Calculated properties

With band alignment (HSE06, as a correction to r²SCAN+rVV10), we obtain for the (100) surface of CsTbTeCl2 (P4/mbm) (remark: 4f levels left out) a minimum band offset relative to silicon (HSE06) of 0.06 eV, a HSE06 hole barrier Φh from Si at the lowest-energy surface of 0.06 eV and a ΔEc relative to Si (HSE06, lowest-energy surface) of 1.18 eV.
With band alignment (HSE06, as a correction to r²SCAN+rVV10), we obtain for a (101̄0) slab of trigonal CaSnF₆ (P3̄1c) a minimum band offset relative to silicon (HSE06) of 1.15 eV, a HSE06 hole barrier Φh from Si at the lowest-energy surface of 5.79 eV and a ΔEc relative to Si (HSE06, lowest-energy surface) of 1.15 eV.